First-principles data

r²SCAN predicts that polar orthorhombic (Pca21) HfO2 with Ce on 12.5% of the cation sites, with the dopants clustered on neighbouring sites (stress-free, Hf28Ce4O64 cell, uniform polarization reversal through the tetragonal structure) (remark: the same calculation in r2SCAN+rVV10 missed its lab check; real films switch at far lower fields) has an intrinsic coercive field from max. dE/dP along the path, forward switching of 14.5 MV/cm and an intrinsic Ec from the steepest slope of the path (backward) of 14.5 MV/cm.
LDA gives wurtzite Ga0.75Sc0.25N with Al on 8.33% of the cation sites (stress-free, one quasi-random Ga32Sc12Al4N48 cell, uniform polarization reversal through the layered hexagonal structure) (remark: the same calculation in r2SCAN+rVV10 missed its lab check; real films switch at far lower fields) an intrinsic coercive field from max. dE/dP along the path, forward switching of 23.4 MV/cm and an intrinsic Ec from the steepest slope of the path (backward) of 23.6 MV/cm.
r2SCAN+rVV10 predicts that Y–Ge co-doped polar o-phase Hf0.5Zr0.5O2 (Pca2_1) with Y on 6.25% and Ge on 3.12% of cation sites, compensated by vacancies on 1.56% of O sites (zero stress, single Zr15Hf14Y2GeO63 SQS cell, homogeneous polarization switching with polar and spacer layers interchanged) (remark: this method missed its lab check; real films switch at far lower fields) has an intrinsic coercive field from max. dE/dP along the path, forward switching of 8.3 MV/cm and an intrinsic Ec from the steepest slope of the path (backward) of 6.5 MV/cm.
r²SCAN predicts that polar orthorhombic (Pca21) Hf0.5Zr0.5O2 with Y on 6.25% of the cation sites, Sc on 6.25% of the cation sites and compensating vacancies on 3.12% of the O sites (stress-free, one quasi-random Hf14Zr14Y2Sc2O62 cell, uniform polarization reversal through the tetragonal structure) (remark: the same calculation in r2SCAN+rVV10 missed its lab check; the polar phase is strongly distorted; probably an upper bound; real films switch at far lower fields) has an intrinsic coercive field from max. dE/dP along the path, forward switching of 5.9 MV/cm and an intrinsic Ec from the steepest slope of the path (backward) of 4.8 MV/cm.
LDA gives barium-doped ZrO2 in the polar Pca2_1 phase, Ba on 3.12% of cation sites with compensating V_O on 1.56% of O sites (biaxially strained (0%) (001) film, single Zr31BaO63 SQS, coherent polarization reversal, O-crossing path through Pbcm (cation planes traversed)) (remark: the same calculation in r2SCAN+rVV10 missed its lab check; real films switch at far lower fields) an intrinsic coercive field from max. dE/dP along the path, forward switching of 16.2 MV/cm and an intrinsic Ec from the steepest slope of the path (backward) of 15.3 MV/cm.
LDA predicts that wurtzite AlN with 25% Mg and 12.5% Ta on the cation sublattice ((0001)-oriented film at +2% epitaxial strain, biaxial, one Al30Mg12Ta6N48 special quasirandom structure, uniform switching through the hexagonal layered (h-BN-type) phase) (remark: the same calculation in r2SCAN+rVV10 missed its lab check; real films switch at far lower fields) has an intrinsic coercive field from max. dE/dP along the path, forward switching of 8.1 MV/cm and an intrinsic Ec from the steepest slope of the path (backward) of 7.2 MV/cm.
LDA predicts that the polar Pca2₁ phase of Hf0.5Zr0.5O2 with 12.5 cat.% Y and 12.5 cat.% Nb (fully relaxed, one Hf12Zr12Y4Nb4O64 SQS, uniform switching through the tetragonal P4_2/nmc structure) (remark: the same calculation in r2SCAN+rVV10 missed its lab check; real films switch at far lower fields) has an intrinsic coercive field from max. dE/dP along the path, forward switching of 9.3 MV/cm and an intrinsic Ec from the steepest slope of the path (backward) of 10.6 MV/cm.
PBEsol predicts that GaN (wurtzite), O content 6.25% of anion sites, compensating cation vacancies 2.08% of cation sites (no applied stress, Ga47N45O3 supercell, polarization reversed uniformly by way of the layered hexagonal phase) (remark: the same calculation in r2SCAN+rVV10 missed its lab check; real films switch at far lower fields) has an intrinsic coercive field from max. dE/dP along the path, forward switching of 39.0 MV/cm and an intrinsic Ec from the steepest slope of the path (backward) of 39.0 MV/cm.
PBEsol predicts that wurtzite AlN with Sc on 25% of the cation sites ((0001) film at 0% biaxial strain, one quasi-random Al36Sc12N48 cell, uniform polarization reversal through the layered hexagonal structure) (remark: the same calculation in r2SCAN+rVV10 missed its lab check; real films switch at far lower fields) has an intrinsic coercive field from max. dE/dP along the path, forward switching of 23.7 MV/cm and an intrinsic Ec from the steepest slope of the path (backward) of 23.2 MV/cm.
LDA predicts that wurtzite AlN with 4.17% Sr and 4.17% Sn on the cation sublattice (cell relaxed to zero stress, single Al44Sr2Sn2N48 SQS, all units switched together via the layered hexagonal phase) (remark: the same calculation in r2SCAN+rVV10 missed its lab check; real films switch at far lower fields) has an intrinsic coercive field from max. dE/dP along the path, forward switching of 28.7 MV/cm and an intrinsic Ec from the steepest slope of the path (backward) of 29.1 MV/cm.
r²SCAN gives polar orthorhombic (Pca21) HfO2 with Ba on 3.12% of the cation sites and compensating vacancies on 1.56% of the O sites ((111) film at +2% biaxial strain, one quasi-random Hf31BaO63 cell, uniform polarization reversal through the tetragonal structure) (remark: the same calculation in r2SCAN+rVV10 missed its lab check; the tetragonal structure is no minimum here, so the path may pass by others; real films switch at far lower fields) an intrinsic coercive field from max. dE/dP along the path, forward switching of 13.9 MV/cm and an intrinsic Ec from the steepest slope of the path (backward) of 6.0 MV/cm.
PBEsol predicts that wurtzite ZnO with Be on 41.7% of the cation sites (stress-free, one quasi-random Zn28Be20O48 cell, uniform polarization reversal through the layered hexagonal structure) (remark: the same calculation in r2SCAN+rVV10 missed its lab check; real films switch at far lower fields) has an intrinsic coercive field from max. dE/dP along the path, forward switching of 29.7 MV/cm and an intrinsic Ec from the steepest slope of the path (backward) of 30.9 MV/cm.
LDA gives La–Y co-doped polar o-phase HfO2 (Pca2_1) with La on 6.25% and Y on 6.25% of cation sites, compensated by vacancies on 3.12% of O sites (zero stress, single Hf28La2Y2O62 SQS cell, homogeneous polarization switching with polar and spacer layers interchanged) (remark: the same calculation in r2SCAN+rVV10 missed its lab check; real films switch at far lower fields) an intrinsic coercive field from max. dE/dP along the path, forward switching of 13.5 MV/cm and an intrinsic Ec from the steepest slope of the path (backward) of 4.2 MV/cm.
PBEsol predicts that polar orthorhombic (Pca21) Hf0.5Zr0.5O2 with Mo on 12.5% of the cation sites and compensating vacancies on 6.25% of the cation sites (stress-free, one quasi-random Zr14Hf12Mo4O64 cell, uniform polarization reversal with oxygen crossing the cation planes, through Pbcm) (remark: the same calculation in r2SCAN+rVV10 missed its lab check; real films switch at far lower fields) has an intrinsic coercive field from max. dE/dP along the path, forward switching of 23.6 MV/cm and an intrinsic Ec from the steepest slope of the path (backward) of 26.6 MV/cm.
r²SCAN gives magnesium-doped ZrO2 in the polar Pca2_1 phase, Mg on 3.12% of cation sites with compensating V_O on 1.56% of O sites (zero external stress, single Zr31MgO63 SQS cell, concerted ferroelectric switching by O migration across the cation layers via Pbcm) (remark: the same calculation in r2SCAN+rVV10 missed its lab check; real films switch at far lower fields) an intrinsic coercive field from max. dE/dP along the path, forward switching of 14.3 MV/cm and an intrinsic Ec from the steepest slope of the path (backward) of 14.4 MV/cm.
r2SCAN+rVV10 gives aluminum-doped Hf0.5Zr0.5O2 in the polar Pca2_1 phase, Al on 6.25% of cation sites with compensating V_O on 1.56% of O sites ((001) layer under equibiaxial strain of -3%, one Hf15Zr15Al2O63 special quasi-random cell, domain-wall-free polarization reversal through the tetragonal phase) (remark: this method missed its lab check; real films switch at far lower fields) an intrinsic coercive field from max. dE/dP along the path, forward switching of 11.7 MV/cm and an intrinsic Ec from the steepest slope of the path (backward) of 10.7 MV/cm.